Q: What does LAK on r²SCAN geometries give for an In atom (neighbours O at 2.12, 2.12, 2.15, 2.15, 2.20 and 2.30 Å; nearest metal Zn at 3.02 Å; 2.78 Å from the defect) at interstitial H (charge +1; as a hydroxyl; nearest metals In at 2.5 Å, Zn at 2.6 Å, In at 2.6 Å, Zn at 2.7 Å and Zn at 2.8 Å) in amorphous oxide with a metal composition of In:Ga:Zn = 2:1:3 (remark: such values missed their lab check, which had only other elements; a learned potential made the glass)?
A: The indium-115 quadrupolar coupling C_Q is -104 MHz and the EFG tensor asymmetry is 0.70.

Task: estimate the GGA-PBEsol result for (Y, Mo) co-doped monoclinic ZrO2 (P21/c) with 6.25% Y and 3.12% Mo on the cation sites (σ = 0, single SQS configuration, Zr29Y2MoO64) (remark: not checked against measurements).
Answer: shortest edge length of the pseudo-cubic unit cell 5.138 Å, intermediate pseudo-cubic cell parameter 5.220 Å and longest pseudocubic lattice parameter 5.303 Å

Q: What does rev-vdW-DF2//r²SCAN+rVV10 give for AlN(0001) with 3 F per 4 outermost Al atoms, after adsorbing 6.0 HF per nm² (1.00 nm² surface cell) (remark: a rebuilt layer, which a real surface needn't reach; the polar slab has an unscreened field)?
A: The ΔE_vac vs. the unmodified surface (referenced to the potential deep in the slab) is -0.29 eV.

Task: estimate the DD-r²SCAN result for Rh on Hf's site in HfZrO4 (Pc) (net spin 1 μB at charge -4 and 0 μB at charge -5, in a metastable form at charge -4) (remark: it has rearranged away from the named sites; one charge is never the lowest (negative U); such barriers missed their lab check, and real ones can be far lower).
Answer: classical activation energy for electron capture at charge -4, from the CC diagram 0.00 eV and Marcus barrier height for electron trapping at the defect with charge -4 0.00 eV

Task: estimate the r²SCAN with HSE06 band edges result for In-site Y (Y_In) in Al3InP4 (#215) (atomically ordered alloy, each species in equilibrium with its pure elemental phase) (remark: not checked against measurements).
Answer: defect formation energy at mid-gap -0.88 eV and favored charge state for the Fermi level at the gap center 0.00 e

Task: estimate the LDA on r²SCAN+rVV10 geometries result for a free-standing (100) film of 6 cation layers cut from α-PbO2-type (Pbcn) GeO2 (indexed on a 4.3 × 5.3 × 4.8 Å cell, with 1 HF taken up on each face per 25 Å² cell) (remark: not checked against measurements; sensitive to the arrangement of H).
Answer: absolute value of the vacuum-level discontinuity across the film 0.00 eV

Q: What does RPBE on r²SCAN geometries give for In_Ru substitutional defect in amorphous Ru50Ti50 (site average) (remark: not checked against measurements; a learned potential made the glass; sites were chosen for an easy hop of the host's atom)?
A: The binding energy with an adjacent ruthenium vacancy, positive when binding is favorable is 0.17 eV.

Q: What does HISS give for V_O near the a-La2O3/a-HfO2 interface (interface 1, depth 3.2 Å into a-HfO2, 4 hafnium neighbors) (remark: one site in one model; a metastable level in HSE06; the same calculation in HSE06 missed its lab check)?
A: The (+1/0) charge transition level above the VBM of amorphous La2O3 is 3.88 eV.

Task: estimate the r²SCAN ΔSCF result for an O atom (bonded to 3 Al at 1.73 to 1.90 Å; 2.8 Å from the defect's centre; 3.5 Å into the amorphous Al2O3 from the electrode's outer plane) at interstitial O (1.7 Å into the amorphous Al2O3 from the electrode's outer plane) in a stack of TiN(001)/a-Al2O3/TiN(001) stack with 5.2 extra O atoms per nm² (remark: atoms' shifts narrowly missed their lab check; one small model of the interface; the stack has a lower, rebuilt form; includes a wider rearrangement of the stack; atoms move off their sites; the shift's zero is unsure by a few tenths of an eV).
Answer: O 1s core-level shift (CLS) referenced to the average binding energy 3 to 5.5 Å from the metal in amorphous Al2O3 with the defect absent -0.24 eV

Task: estimate the PBEsol on rescaled r²SCAN geometries result for a free-standing [110] nanowire (d = 1.36 nm) of AlSc (#221) (36 atoms/cell, cell formula Al18Sc18) (remark: this method missed its lab check on elements' work functions).
Answer: WF 3.54 eV

Q: What does r²SCAN give for NbAl3 (I4/mmm) (D022 structure, under a constant hydrostatic pressure of 4 GPa, in tension along [001], other stresses relaxed, stress and strain counted from the hydrostatic state) (remark: past the first instability in r2SCAN)?
A: The H(ε = 32.5%) − H(ε = 0) in tension is 833.5 meV/atom.

Q: What does LC-ωPBE-D3(BJ)/SMD//B3LYP-D4 give for the Si–Ge bond oxidation reaction between SiH(GeH3)2-GeH3 (cluster representation of SiGe) and the aqueous H2O2/HF system (microsolvated with 3 more H2O, 1 mol/L etchant, pre-formed etchant complex, alternative route, oxidation in a single step) (remark: this method missed its lab check; ωB97M-V's barriers for Ge and SiGe are far above those from measured etch rates)?
A: The activation free energy at 25 °C (largest rise from the reactants or any earlier minimum) is 160.4 kJ mol⁻¹.

Q: What does HSE06 on r²SCAN+rVV10 geometries give for Hf0.75Zr0.25O2 in the tetragonal P42/nmc structure with Sr replacing 3.12% of the cations, charge-balanced by vacancies on 1.56% of the O sites (σ = 0, single SQS configuration, Hf23Zr8SrO63) (remark: not checked against measurements; the tetragonal cell is distorted, and is tetragonal only on average)?
A: The highest occupied level relative to that of the polar Pca2_1 phase, aligned at the anions is -0.05 eV and the ΔE_CBM vs polar Pca21 phase (anion alignment) is 0.48 eV.

Task: estimate the rev-vdW-DF2 result for Al(CH3)2Br adsorbate on D0₂₃-type ZrAl3(110), Al termination (remark: this method missed its lab check; some starts fell apart, so it may be short-lived).
Answer: surface binding energy of the adsorbate, Eb (negative if bound) -1.52 eV and E_f (vs. Al(s), HBr(g), CH4(g), H2(g)) -1.37 eV

Q: What does transition-state theory on PBEsol with r²SCAN+rVV10's prefactor give for the isolated Pd adatom on Cu(111) at an A step (square microfacet) (remark: the same calculation in r2SCAN+rVV10 missed its lab check on barriers; the prefactor is assumed, and may be tenfold off)?
A: The push-out rate per path for descending the step at 25 °C is 3.1e+07 s⁻¹, the push-out rate per path for descending the step at 100 °C is 2.9e+08 s⁻¹, the push-out rate per path for descending the step at 250 °C is 3.5e+09 s⁻¹ and the push-out rate per path for descending the step at 400 °C is 1.4e+10 s⁻¹.

Q: What does DD-PBE0 give for fluorine interstitial (F_i) in a-In-Ga-Zn-O with In:Ga:Zn = 3:1:2 (remark: a learned potential made the glass; not checked against measurements; a lower hop is often missed; one hop doesn't show how mobile it is)?
A: The σ(Ea) over sites, lowest single hop of F, q = -1 is 0.46 eV.